Computed values

Q: What does r2SCAN give for tetragonal NdPd2Ge2 [I4/mmm]?
A: The D(E) averaged from about 0.2 eV below to about 0.2 eV above EF is 0.831 states/eV per atom, the DOS spin polarization near EF is 29.93 % and the maximum local spin moment is 3.222 Bohr magnetons.

Q: What does vdW-DF-cx give for cubic TiFe4Ir [F-43m] (-2.4% strain applied along the [001] axis)?
A: The D(E) averaged from about 0.2 eV below to about 0.2 eV above EF is 1.194 states/eV per atom, the DOS spin polarization near EF is -7.22 % and the maximum local spin moment is 1.629 Bohr magnetons.

Q: What does HSE06 give for tetragonal SrMgSb [I4/mmm] (with the lattice vectors of CaMgSb)?
A: The D(E) averaged from about 0.2 eV below to about 0.2 eV above EF is 0.185 states/eV per atom.

Task: estimate the r2SCAN result for rhombohedral Co2BiSbO6 [R-3] (FM ordering).
Answer: D(E) averaged from about 0.2 eV below to about 0.2 eV above EF 0.681 states/eV per atom, DOS spin polarization near EF -100 % and maximum local spin moment 2.641 Bohr magnetons

Q: What does optPBE-vdW give for orthorhombic Sc4O [Cmce] (under +2.4% shear between [001] and [010])?
A: The D(E) averaged from about 0.2 eV below to about 0.2 eV above EF is 1.678 states/eV per atom.

Task: estimate the r2SCAN result for tetragonal tungsten monocarbide (WC) [P4/nmm] (+2.25% biaxial strain parallel to (100)).
Answer: D(E) averaged from about 0.2 eV below to about 0.2 eV above EF 0.455 states/eV per atom, mean Fermi speed 7.521 10⁵ m/s, strain-induced change in total energy 19.53 meV atom⁻¹ and half-trace of the in-plane stress tensor (compression negative) 13.26 GPa

Task: estimate the PBEsol result for trigonal SrScAg2Ga2 [P-3m1].
Answer: D(E) averaged from about 0.2 eV below to about 0.2 eV above EF 0.501 states/eV per atom, Voigt–Reuss–Hill shear modulus 35.84 GPa, VRH-averaged elastic modulus E 90.46 GPa, elastic modulus C11 152.5 GPa, elastic modulus C12 56.07 GPa and elastic modulus C13 23.70 GPa

Task: estimate the PBEsol result for trigonal Cs2CuNiCl6 [P-3m1] (remark: doubtful: the cell isn't fully relaxed).
Answer: D(E) averaged from about 0.2 eV below to about 0.2 eV above EF 0.628 states/eV per atom, DOS spin polarization near EF -60.74 % and maximum local spin moment 1.464 Bohr magnetons

Task: estimate the HSE06 result for tetragonal Tl5Sn3 [P4/mmm] (remark: doubtful: it relaxed to a cell whose proportions differ from the given one's by over 8%).
Answer: D(E) averaged from about 0.2 eV below to about 0.2 eV above EF 0.413 states/eV per atom

Q: What does r²SCAN+rVV10+SOC give for Ba5AuZn4 [P4/mmm] (+0.75% uniaxial strain along [100])?
A: The D(E) averaged from about 0.2 eV below to about 0.2 eV above EF is 0.853 states/eV per atom.

Q: What does PBEsol give for BaMn2Pb2 [I4/mmm] (on the lattice of BaMn2Sn2)?
A: The D(E) averaged from about 0.2 eV below to about 0.2 eV above EF is 0.374 states/eV per atom and the maximum local spin moment is 3.605 Bohr magnetons.

Task: estimate the HSE06 result for tetragonal Ti4O5 [I4/m] (-1% biaxial strain parallel to (001)).
Answer: D(E) averaged from about 0.2 eV below to about 0.2 eV above EF 0.259 states/eV per atom, strain-induced change in total energy 3.140 meV atom⁻¹ and half-trace of the in-plane stress tensor (compression negative) -5.371 GPa